First-principles data

Al6Ga2PAs7 (space group Cm)
functional: MACE-MPA-0 (machine-learned potential)
Voigt–Reuss–Hill shear modulus: 35.89 GPa
modulus of elasticity (Hill average): 93.85 GPa
max. Γ phonon freq. (computed cell): 394.6 cm⁻¹
ΔH_mix relative to Ga₈PAs₇ (Cm) and Al₈PAs₇ (Cm): 1.662 meV atom⁻¹
Hill-averaged Poisson ratio: 0.307
empirical Vickers hardness estimate: 5.420 GPa

CaSn₃Se₂S₂ (space group P4/mmm)
functional: GGA-PBEsol
Voigt–Reuss–Hill shear modulus: 30.36 GPa
modulus of elasticity (Hill average): 77.55 GPa
max. Γ phonon freq. (computed cell): 203.4 cm⁻¹

Re3MoSb2S4 (space group Pm)
functional: MACE-MPA-0 (machine-learned potential)
Voigt–Reuss–Hill shear modulus: 43.95 GPa
modulus of elasticity (Hill average): 109.9 GPa
max. Γ phonon freq. (computed cell): 380.0 cm⁻¹
ΔH_mix relative to Mo₂SbS₂ (P21/m) and Re₂SbS₂ (P21/m): 2.901 meV atom⁻¹
Hill-averaged Poisson ratio: 0.251
polycrystalline P-wave velocity: 3.813 km/s

Zr₄CN₃ (space group Pm3̄m)
functional: MACE-MPA-0 (machine-learned potential)
Voigt–Reuss–Hill shear modulus: 156.9 GPa
modulus of elasticity (Hill average): 388.2 GPa
ΔH_mix relative to ZrN (Fm3̄m) and ZrC (Fm3̄m): -54.84 meV atom⁻¹

TiMo₃N₂ (space group Imm2)
functional: PET-OMAD-S (machine-learned potential)
Voigt–Reuss–Hill shear modulus: 120.7 GPa
modulus of elasticity (Hill average): 314.5 GPa

ZrTiPt₂Si₂ (space group Pmn2₁)
functional: PET-OMat-S (machine-learned potential)
Voigt–Reuss–Hill shear modulus: 90.01 GPa
modulus of elasticity (Hill average): 232.2 GPa
Hill-averaged Poisson ratio: 0.290
polycrystalline P-wave velocity: 5.441 km/s
transverse elastic wave velocity in the polycrystal: 2.961 km/s
Debye temperature from elastic constants: 392.1 K

Cd3SSeTe (space group P3m1)
functional: SevenNet-0 (machine-learned potential)
Voigt–Reuss–Hill shear modulus: 11.45 GPa
modulus of elasticity (Hill average): 31.40 GPa
elastic stiffness constant C11: 55.39 GPa
elastic stiffness constant C12: 34.27 GPa
elastic stiffness constant C13: 30.30 GPa
elastic stiffness constant C33: 65.30 GPa

Al₃InP₄ (space group P4̄3m)
functional: CHGNet 0.3.0 (machine-learned potential)
Voigt–Reuss–Hill shear modulus: 13.77 GPa
modulus of elasticity (Hill average): 38.69 GPa
ΔH_mix relative to InP (F4̄3m) and AlP (F4̄3m): -25.51 meV atom⁻¹
Hill-averaged Poisson ratio: 0.405
empirical Vickers hardness estimate: 2.079 GPa
polycrystalline P-wave velocity: 5.341 km/s

ZnCdMn₄S₈ (space group F4̄3m)
functional: SevenNet-l3i5 (machine-learned potential)
Voigt–Reuss–Hill shear modulus: 17.64 GPa
modulus of elasticity (Hill average): 49.30 GPa
max. Γ phonon freq. (computed cell): 374.8 cm⁻¹
Hill-averaged Poisson ratio: 0.398
polycrystalline P-wave velocity: 4.843 km/s
transverse elastic wave velocity in the polycrystal: 1.996 km/s

In2Ga2P3As (space group Cmm2)
functional: PBE+D3(BJ)-ATM
Voigt–Reuss–Hill shear modulus: 37.67 GPa
modulus of elasticity (Hill average): 95.71 GPa
Hill-averaged Poisson ratio: 0.271
empirical Vickers hardness estimate: 5.687 GPa
polycrystalline P-wave velocity: 5.026 km/s
transverse elastic wave velocity in the polycrystal: 2.819 km/s

Pt6Ge2Si (space group P-6)
functional: PET-OMAD-S (machine-learned potential)
Voigt–Reuss–Hill shear modulus: 34.16 GPa
modulus of elasticity (Hill average): 97.11 GPa
elastic stiffness constant C11: 247.3 GPa
elastic stiffness constant C12: 203.7 GPa
elastic stiffness constant C13: 192.5 GPa
elastic stiffness constant C33: 207.1 GPa

ScIn₃N₄ (space group Pm3̄m)
functional: PET-OMAD-S (machine-learned potential)
Voigt–Reuss–Hill shear modulus: 107.9 GPa
modulus of elasticity (Hill average): 270.5 GPa
ΔH_mix relative to ScN (Fm3̄m) and InN (Fm3̄m): 56.27 meV atom⁻¹
Hill-averaged Poisson ratio: 0.254
polycrystalline P-wave velocity: 6.586 km/s
transverse elastic wave velocity in the polycrystal: 3.784 km/s